{"compound": "hexagonal Ga₂NiZr₆", "space_group": "P6̄2m, #189", "system": "at 6 GPa", "method": "r2SCAN", "density of states within about 0.2 eV of the Fermi energy [states/eV per atom]": 1.033}
{"compound": "triclinic Ag₂AlAsS₄", "space_group": "P1, #1", "method": "PBEsol", "B0 [GPa]": 46}
{"compound": "half-Heusler MgPtSn", "method": "PBEsol+SOC", "C44 [GPa]": 36.25, "Poisson's ratio (Voigt–Reuss–Hill average)": 0.346, "longitudinal sound velocity vl (polycrystalline) [km/s]": 4.042, "shear sound speed (polycrystalline) [km/s]": 1.961, "ΘD (elastic) [K]": 239.5}
{"compound": "orthorhombic Ag₂Na₂S₄Ti", "space_group": "C222, #21", "method": "PBEsol", "calculated energy gap [eV]": 1.3}
{"compound": "C40 chromium disilicide", "system": "-1.5% biaxial strain in the (0001) plane", "method": "PBEsol+DMFT", "largest long-lived d-shell local moment in the paramagnetic state [μ_B]": 0.000, "largest equal-time local magnetic moment of any d shell [μ_B]": 1.794}
{"compound": "trigonal P₂ReV", "space_group": "P3̄m1, #164", "method": "HSE06", "calculated energy gap [eV]": 0.0}
{"compound": "CuSnF6", "space_group": "P-1", "system": "-3% uniaxial strain along [010]", "method": "CHGNet 0.3.0 (machine-learned potential)", "ΔE vs. the undeformed cell [meV atom⁻¹]": 0.968, "uniaxial tensile stress (negative in compression) [GPa]": -0.727}
{"compound": "tetragonal ordered Ba₀.₅Ca₀.₅PtN", "space_group": "P4̄m2, #115", "method": "PBEsol", "B0 [GPa]": 111}